{"formula": "SnGeO4", "sg": "Cmmm", "case": "+1.5% uniaxial strain along [100], other dimensions held", "xc": "rigid-ion Morse (force field)", "ΔE vs. the undeformed cell [meV per atom]": 3.419, "uniaxial stress (tension positive) [GPa]": 6.725}
{"formula": "Hf3VSe8", "case": "sheet, -0.8% biaxial strain in its plane", "xc": "PBEsol", "remark": "doubtful", "ΔE vs. the undeformed cell [meV per atom]": 1.230, "average in-plane stress (tensile positive) [N/m]": -0.674}
{"formula": "FeSe (iron monoselenide)", "sg": "P63/mmc", "case": "+1.5% uniaxial strain along [1-100]", "xc": "CHGNet 0.3.0 (machine-learned potential)", "ΔE vs. the undeformed cell [meV per atom]": 1.045, "uniaxial stress (tension positive) [GPa]": 1.181}
{"formula": "Ru2P (diruthenium phosphide)", "sg": "Pnma", "case": "+1% biaxial strain in the (001) plane", "xc": "SevenNet-l3i5 (machine-learned potential)", "ΔE vs. the undeformed cell [meV per atom]": 0.992, "mean in-plane stress (negative in compression) [GPa]": 1.181}
{"formula": "Zn4S2SeTe", "sg": "Pmm2", "case": "-3% biaxial strain in the (010) plane, other dimensions held", "xc": "MACE-MPA-0 (machine-learned potential)", "ΔE vs. the undeformed cell [meV per atom]": 18.56, "mean in-plane stress (negative in compression) [GPa]": -4.556}
{"formula": "CH", "sg": "P-3m1", "case": "+1.5% shear strain between [11-20] and [1-100]", "xc": "LDA", "ΔE vs. the undeformed cell [meV per atom]": 1.144, "shearing stress [GPa]": 4.034}
{"formula": "MgZnO2", "sg": "P-4m2", "case": "+3% shear strain between [100] and [001]", "xc": "PBE", "ΔE vs. the undeformed cell [meV per atom]": 2.440, "shearing stress [GPa]": 2.136}
{"formula": "GeSiO4", "sg": "P63", "case": "-1.5% biaxial strain in the (0001) plane, other dimensions held", "xc": "MACE-MPA-0 (machine-learned potential)", "ΔE vs. the undeformed cell [meV per atom]": 2.022, "mean in-plane stress (negative in compression) [GPa]": -1.299}
{"formula": "Cd5HgS3Se3", "sg": "Cm", "case": "+3% biaxial strain in the (001) plane", "xc": "Stillinger-Weber (force field)", "ΔE vs. the undeformed cell [meV per atom]": 15.38, "mean in-plane stress (negative in compression) [GPa]": 3.016}
{"formula": "Pb3Ti2SnO9", "sg": "Cm", "case": "+1.5% shear strain between [001] and [010]", "xc": "MACE-MPA-0 (machine-learned potential)", "ΔE vs. the undeformed cell [meV per atom]": 0.450, "shearing stress [GPa]": 0.818}
{"formula": "wurtzite InAs", "sg": "P63mc", "case": "-3% biaxial strain in the (0001) plane", "xc": "PBE", "ΔE vs. the undeformed cell [meV per atom]": 18.71, "mean in-plane stress (negative in compression) [GPa]": -3.520}
{"formula": "SiSn", "sg": "Cm", "case": "+3% shear strain between [100] and [010]", "xc": "PET-OMAD-S (machine-learned potential)", "ΔE vs. the undeformed cell [meV per atom]": 2.121, "shearing stress [GPa]": 0.829}
{"formula": "CaIn2", "sg": "P63/mmc", "case": "-1.2% biaxial strain in the (0001) plane", "xc": "MACE-MPA-0 (machine-learned potential)", "ΔE vs. the undeformed cell [meV per atom]": 2.237, "mean in-plane stress (negative in compression) [GPa]": -1.136}
{"formula": "CoPtNi", "sg": "Imm2", "case": "+2% biaxial strain in the (001) plane, other dimensions held", "xc": "MACE-MPA-0 (machine-learned potential)", "ΔE vs. the undeformed cell [meV per atom]": 15.46, "mean in-plane stress (negative in compression) [GPa]": 9.194}
{"formula": "HfPtS4", "sg": "P2/m", "case": "+3% biaxial strain in the (100) plane", "xc": "rVV10", "ΔE vs. the undeformed cell [meV per atom]": 15.53, "mean in-plane stress (negative in compression) [GPa]": 3.949}
{"formula": "MgZn5O6", "sg": "P3m1", "case": "+2% uniaxial strain along [1-100], other dimensions held", "xc": "PET-MAD-S 1.6 (machine-learned potential)", "ΔE vs. the undeformed cell [meV per atom]": 2.932, "uniaxial stress (tension positive) [GPa]": 4.016}
{"formula": "Ba3TaTi2O9", "sg": "P4/mmm", "case": "+1% uniaxial strain along [110]", "xc": "MACE-MPA-0 (machine-learned potential)", "ΔE vs. the undeformed cell [meV per atom]": 1.007, "uniaxial stress (tension positive) [GPa]": 2.361}
{"formula": "Ba3Cd2As4", "sg": "C2/m", "case": "+1% biaxial strain in the (100) plane, other dimensions held", "xc": "CHGNet 0.3.0+D3(BJ) (machine-learned potential)", "ΔE vs. the undeformed cell [meV per atom]": 1.199, "mean in-plane stress (negative in compression) [GPa]": 0.638}
{"formula": "Mn2IrCu", "sg": "Pmmm", "case": "-2.4% uniaxial strain along [100]", "xc": "PET-OMat-S (machine-learned potential)", "ΔE vs. the undeformed cell [meV per atom]": 5.044, "uniaxial stress (tension positive) [GPa]": -5.514}
{"formula": "PbCdSeTe", "sg": "R3m", "case": "-3% uniaxial strain along [11-20]", "xc": "PBEsol", "ΔE vs. the undeformed cell [meV per atom]": 4.268, "uniaxial stress (tension positive) [GPa]": -1.629}
{"formula": "ZnAs (zinc monoarsenide)", "sg": "Pbca", "case": "-1.2% uniaxial strain along [010]", "xc": "PBE", "ΔE vs. the undeformed cell [meV per atom]": 1.050, "uniaxial stress (tension positive) [GPa]": -1.249}
{"formula": "half-Heusler titanium cobalt antimonide", "sg": "F-43m", "case": "-2% biaxial strain in the (111) plane", "xc": "PET-OMAD-S (machine-learned potential)", "ΔE vs. the undeformed cell [meV per atom]": 10.25, "mean in-plane stress (negative in compression) [GPa]": -5.068}
{"formula": "MnFe4", "sg": "I4/mmm", "case": "-1% biaxial strain in the (001) plane", "xc": "MEAM (force field)", "remark": "doubtful: it relaxed to a cell whose proportions differ from the given one's by over 8%", "ΔE vs. the undeformed cell [meV per atom]": 0.941, "mean in-plane stress (negative in compression) [GPa]": -1.326}
{"formula": "TlTaS3", "sg": "Pnma", "case": "+2.25% uniaxial strain along [100]", "xc": "r2SCAN", "ΔE vs. the undeformed cell [meV per atom]": 0.675, "uniaxial stress (tension positive) [GPa]": 0.453}
{"formula": "orthorhombic tridymite (SiO2)", "sg": "C2221", "case": "+2% uniaxial strain along [001]", "xc": "Tersoff (force field)", "ΔE vs. the undeformed cell [meV per atom]": 0.894, "uniaxial stress (tension positive) [GPa]": 0.810}
{"formula": "zinc-blende ZnS", "sg": "F-43m", "case": "-1% uniaxial strain along [111]", "xc": "MACE-MPA-0 (machine-learned potential)", "ΔE vs. the undeformed cell [meV per atom]": 0.730, "uniaxial stress (tension positive) [GPa]": -1.149}
{"formula": "SiGe", "sg": "P-3m1", "case": "+0.8% biaxial strain in the (11-20) plane", "xc": "GFN1-xTB (tight binding)", "ΔE vs. the undeformed cell [meV per atom]": 1.352, "mean in-plane stress (negative in compression) [GPa]": 1.190}
{"formula": "NaLiNb2O6", "sg": "R3", "case": "+1.5% shear strain between [0001] and [11-20]", "xc": "PBE", "ΔE vs. the undeformed cell [meV per atom]": 0.171, "shearing stress [GPa]": 0.300}
{"formula": "In3GaN4", "sg": "Pm", "case": "+0.75% biaxial strain in the (001) plane", "xc": "PBE", "ΔE vs. the undeformed cell [meV per atom]": 1.120, "mean in-plane stress (negative in compression) [GPa]": 1.690}
{"formula": "MoO3", "case": "sheet, -2% biaxial strain in its plane", "xc": "PBEsol", "ΔE vs. the undeformed cell [meV per atom]": 8.805, "average in-plane stress (tensile positive) [N/m]": -3.961}
{"formula": "PdAuBi8", "sg": "C222", "case": "-2% biaxial strain in the (100) plane", "xc": "PET-OMat-S (machine-learned potential)", "ΔE vs. the undeformed cell [meV per atom]": 5.293, "mean in-plane stress (negative in compression) [GPa]": -1.499}
{"formula": "WSSe", "sg": "P-6m2", "case": "+4.5% biaxial strain in the (0001) plane", "xc": "PBE+D3(BJ)", "ΔE vs. the undeformed cell [meV per atom]": 56.03, "mean in-plane stress (negative in compression) [GPa]": 10.19}